First-principles data

the reaction CHC(O)CCHO* + O* → CC(O)CCHO* + OH* on Ir(100) by rev-vdW-DF2 (remark: this method missed its lab check; a lower minimum lies just before the saddle) => E$_a$ relative to separately adsorbed reactants 0.71 eV
reaction Rh(CH2CHCHCH2)(Cp)* + O* → Rh(CH2CHCHCH2)* + cyclo[CH(O)CHCHCHCH]* on Rh(100) by RPBE//rev-vdW-DF2 (remark: an adsorbate's ring lies on the surface, and has nearly left its metal; only an estimate, as no saddle converged) => E$_a$ relative to separately adsorbed reactants 1.04 eV
reaction Ru(cymene)(chd)* + O* → Ru(chd)* + cyclo[C(CH(CH3)2)CHCHC(CH3)(O)CHCH]* on Ru(10-11), chd: 1,3-cyclohexadiene, cymene: p-cymene by optB88-vdW//rev-vdW-DF2 (remark: the same calculation in rev-vdW-DF2 missed its lab check; the path may rise further; only an estimate, as no saddle converged) => E$_a$ relative to separately adsorbed reactants 1.56 eV